r²SCAN+rVV10 gives vacancy-ordered double perovskite rubidium hexabromostannate (Fm-3m) a theoretical band gap Eg of 1.55 eV.